- BeMgSe2 [P-4m2]: r2SCAN electron effective mass m* 0.46 m_e